Calculated properties

* IrPt [R-3m]: PBEsol density of states within about 0.2 eV of the Fermi level 1.247 states/eV per atom, mean Fermi velocity 4.627 10⁵ m/s